Computed values

Ziman's formula (on r2SCAN's electron-phonon coupling, with PBEsol's spin-orbit correction) run on InSnO2 (space group R-3m) finished: phonon-limited TCR at 300 K (r2SCAN, including any SOC correction) = 0.355 % per K
ensemble Monte Carlo (on r2SCAN's valleys corrected by HSE06) run on tetragonal Ag2BeGeS4 (space group I-4, #82) finished: (v_peak − vd(2E_peak))/v_peak for electrons = 18 %, peak electron drift velocity = 1.347 10⁷ cm/s, field required for 90% of maximum electron velocity = 43 kV/cm, electron mobility parallel to the electric field (Monte Carlo) = 460 cm²/(V s), electron ⟨E⟩ at 100 kV/cm = 0.214 eV, average electron velocity over the first 50 nm at 100 kV/cm = 1.54 10⁷ cm/s
r2SCAN+rVV10 run on monoclinic Ta2Se3 (space group P2_1/m, #11) finished: elastic shear modulus = 52 GPa, elastic modulus = 130 GPa
r²SCAN run on La2Ni5Cu12 (space group R-3m) finished: calculated bandgap energy = 0.00 eV
r²SCAN run on orthorhombic Ca2NiRh4B4 (space group Fmmm, #69) finished: density = 6.88 g/cm3, energy relative to the most stable decomposition products = 5 meV atom⁻¹, E_coh = 5.67 eV per atom, electronic DOS g(EF) = 0.10 per eV per atom
r2SCAN+D4 run on orthorhombic Er4Sb3Te (space group Pmmm, #47) finished: formation energy from the elements = -1.42 eV per atom
r²SCAN run on orthorhombic AgZnGaTe3 (space group C222_1, #20), (0 1 1) face finished: surface energy = 0.29 J m⁻²
r²SCAN run on orthorhombic La11Mg9Co4 (space group Cmmm, #65) (remark: the magnetic order is undecided) finished: net spin moment = 0.14 μB per atom
r2SCANh run on Y2ZnO4 (space group C2/m) finished: net spin moment = 0.00 μB per atom
r²SCAN run on K2HgSnTe4 (space group I-42m) finished: cell volume per atom = 35.2 Å^3/atom
r2SCAN, from the Fermi surface run on rhombohedral Ti4V3 (space group R-3m, #166) finished: average unscreened plasma frequency = 2.69 eV
r2SCAN+U run on BaMn(AsO4)2 (space group C2/m) finished: density = 4.65 g/cm3, energy relative to the most stable decomposition products = 3 meV atom⁻¹
r²SCAN run on BaAuSi (space group P213), (110) surface finished: surface energy = 0.69 J m⁻²
r2SCAN, from the optical spectrum run on hexagonal LiMgIn (space group P6_3/mmc, #194) finished: plasma frequency ωp of the free electrons = 6.37 eV
r²SCAN run on rhombohedral V5Al2C3 (space group R-3m, #166) finished: density = 5.08 g/cm3, energy relative to the most stable decomposition products = 3 meV atom⁻¹, E_coh = 5.94 eV per atom, electronic DOS g(EF) = 0.50 per eV per atom
r²SCAN run on trigonal Au2Cd3In (space group P3m1, #156) finished: formation energy from the elements = -0.14 eV per atom
OFR2 run on orthorhombic Ni2Ru (space group Immm, #71) finished: cell volume per atom = 11.4 Å^3/atom
r2SCAN+rVV10 run on orthorhombic CaRh2O4 (space group Pnma, #62) finished: m*_DOS,e = 1.09 m_0, hole density-of-states effective mass = 8.97 m_0, minimum interband spacing to the next-higher band over near-edge electron states = 0.40 eV, electron effective mass in the lightest direction = 1.05 m_0, largest principal value of the conduction-band effective mass tensor = 1.28 m_0, magnitude of the exchange splitting of the conduction band edge = 0.00 eV
r²SCAN run on LaMg4O(BO3)3 (space group Cm), (11-1) surface (remark: may be polar) finished: surface energy = 1.03 J m⁻²
r²SCAN run on hexagonal Ca3InN3 (space group P6_3/m, #176) finished: calculated minimum direct band gap = 1.22 eV
r2SCAN+rVV10 run on cubic Sr3CdO4 (space group Pm-3m, #221) finished: bulk modulus B = 105 GPa
r2SCAN+rVV10 run on monoclinic SiTe2 (space group C2/c, #15) finished: phononic thermal conductivity κph parallel to the crystallographic a axis at 300 K from the BTE at the r2SCAN level = 1.29 W/m-K, component of the lattice thermal conductivity tensor along b at 300 K (DFT-r2SCAN, BTE) = 0.95 W/m-K, lattice contribution to the c-axis thermal conductivity at 300 K from Boltzmann transport theory at the r2SCAN level = 0.93 W/m-K, Λ50 at 300 K (phonon BTE, r2SCAN) = 23.8 nm, average LTC at 300 K excluding isotope scattering, from r2SCAN Boltzmann transport calculations = 1.08 W/m-K, four-phonon (4ph) share of scattering among the phonons responsible for heat transport at 300 K from the Peierls–Boltzmann equation in r2SCAN = 13.0 %
Boltzmann equation in r2SCAN run on Cu2CdSnTe3S (space group Cm) finished: fractional contribution of intermode tunnelling to κph at T = 300 K from the phonon Boltzmann equation in r2SCAN = 1.82 %, ratio of maximum to minimum directional lattice thermal conductivity at 300 K from the Boltzmann transport equation with the r2SCAN functional = 1.30, κ_lat along the lowest-conductivity axis (T = 300 K, BTE, r²SCAN) = 3.38 W/m-K, mean relative spectral width of the phonon modes at 300 K from Boltzmann transport theory at the r²SCAN level = 2.25 %, orientation-averaged phonon thermal conductivity at 300 K from r²SCAN Boltzmann transport calculations = 3.90 W/m-K
r²SCAN run on orthorhombic BaLa2O4 (space group Cmce, #64), (1 1 1) face finished: surface energy = 0.50 J m⁻²